Calculations on monoclinic Zr2Cr4Ga3N3 [C2/c] with r2SCAN yield a nearest-neighbour Cr–N distance of 1.99 Å, a nearest-neighbour Zr–N distance of 2.28 Å and a nearest-neighbour Ga–Ga distance of 2.59 Å.
With r2SCAN, we obtain for FrTl(SO4)2 [R-3] a number of electrons in occupied 6s states per Tl atom of 0.7, an occupied Tl 6s band centre relative to the VBM of -6.43 eV, a number of electrons in occupied 6p states per Tl atom of 0.7, an occupied Tl 6p band centre relative to the VBM of -5.39 eV, a number of electrons in occupied 3p states per S atom of 1.2 and an occupied S 3p band centre relative to the VBM of -5.75 eV.
With r2SCAN+rVV10, we obtain for AlPS4 [P222] a hole effective mass along a of 1.2 mₑ, a hole effective mass along [010] of 1.9 mₑ and a hole effective mass along [001] of 4.7 mₑ.
Calculations on rhombohedral CoPdPt2 [R-3m] with r2SCAN yield a magnetic moment at the Co site of 2.22 μ_B, a magnetic moment at the Pd site of 0.31 μ_B and a magnetic moment at the Pt site of 0.33 μ_B.
With r2SCAN, we obtain for BaZn(SeO4)2 [R-3] a nearest-neighbour Se–O distance of 1.65 Å, a nearest-neighbour Zn–O distance of 2.09 Å and a nearest-neighbour Ba–O distance of 2.94 Å.
With r2SCAN, we obtain for Pd4Pt3Zn [C2/m] a Vzz(Zn) of 1.07 ×10²¹ V/m², an asymmetry parameter of the electric field gradient at Zn of 0.24, an abs(CQ) for Zn of 3.17 MHz and a highest Zn NQR frequency of 0.939 MHz.
Calculations on cubic Sr4CuFe3O12 [Im-3m] with r2SCAN+U yield a formation energy per atom of -2.1 eV/atom.
With r2SCAN, we obtain for RbTl(SH)2 [I4/m] a hole effective mass in the ab plane of 0.94 mₑ and a hole effective mass along [001] of 1.1 mₑ.
With r2SCAN+U, we obtain for tetragonal CoSb2O4 [P42/m] a bulk modulus B of 58 GPa.
With r2SCAN, we obtain for monoclinic Pt5Ag3 [C2/m] a nearest-neighbour Pt–Pt distance of 2.74 Å and a nearest-neighbour Ag–Ag distance of 2.78 Å.
With r2SCAN+U, we obtain for rhombohedral Li2MnVF6 [R3] a magnetic moment per atom of 0.2 μ_B/atom.
Calculations on CdGaCl4 [P-1] with r2SCAN+rVV10 yield a hole density-of-states effective mass of 8.7 mₑ, a hole effective density of states (Nv) at 300 K of 6.4e+20 cm⁻³ and an energy separation ΔE to the next valence band of 1.55 eV.
Calculations on monoclinic Cu2InGaTe2Se2 [C2] with r2SCAN+rVV10 yield a bulk modulus B of 60 GPa.
With r2SCAN, we obtain for orthorhombic Sc2TiIr3 [Cmmm] a Bader partial charge averaged over Sc sites of 1.62 e, a Bader partial charge averaged over Ti sites of 1.61 e and a Bader partial charge averaged over Ir sites of -1.62 e.
With r2SCAN, we obtain for orthorhombic Y2AgGe3 [Fmmm] a ⟨V_Bader⟩(Y) of 16.7 Å³, a ⟨V_Bader⟩(Ag) of 22.8 Å³ and a ⟨V_Bader⟩(Ge) of 23.5 Å³.
Calculations on monoclinic Cr2NiRh2 [C2/m] with r2SCAN yield a ⟨V_Bader⟩(Cr) of 10.3 Å³, a ⟨V_Bader⟩(Ni) of 11.9 Å³ and a ⟨V_Bader⟩(Rh) of 16.0 Å³.
Calculations on tetragonal Rb3Pd2Br7 [I4/mmm] with r2SCAN+rVV10 yield an E above hull of 0.0 meV per atom, a crystal binding energy relative to isolated atoms of 3.04 eV/atom and a mass density of 4.67 g/cc.
Calculations on trigonal BaSi4O9 [P321] with r2SCAN shifted to the HSE06 gap yield a photon energy hν at the 1 per micron onset of direct absorption of 7.05 eV, a calculated onset energy in excess of the band gap Eg of 0.60 eV, a photon energy hν at the 10 per micron onset of direct absorption of 8.68 eV, a direct absorption coefficient at 589 nm of 0.00 per μm and an ideal solar cell efficiency η (thickness L = 0.5 μm, direct absorption) of 0.0 %.
Calculations on BaMgInGe2 [I-4m2] with r2SCAN (remark: metallic, and in good metals electrons carry most of the heat) yield a B/G of 1.85, a longitudinal sound velocity of 3.89 km/s, a transverse sound velocity of 2.18 km/s, a vm of 2.42 km/s, a Debye temp. of 245 K and a minimum lattice thermal conductivity of 0.53 W/m·K.
Calculations on tetragonal HfTi2AuN [P4/mmm] with r2SCAN yield an average imaginary part of the interband relative permittivity (800–2500 nm) of 25.
With r2SCAN, we obtain for rhombohedral Y3MgRh8 [R3m] a nearest-neighbour Rh–Rh distance of 2.61 Å, a nearest-neighbour Y–Rh distance of 3.00 Å and a nearest-neighbour Mg–Rh distance of 3.02 Å.
With r2SCAN, we obtain for trigonal Ba3Tm2OsO9 [P-3m1] a local magnetic moment on Os excluding 4f moments of 0.90 μ_B.
Calculations on orthorhombic HfIn2 [Cmmm] with r2SCAN yield a Re(ε) at 633 nm of 4.9 and an ε″(633 nm) of 29.
Calculations on cubic Li3Cu4F12 [Im-3] with r2SCAN yield an abs(CQ) for Cu of 3.21 MHz, a highest Cu NQR frequency of 1.61 MHz, a Vzz(F) of 12.5 ×10²¹ V/m² and an asymmetry parameter of the electric field gradient at F of 0.41.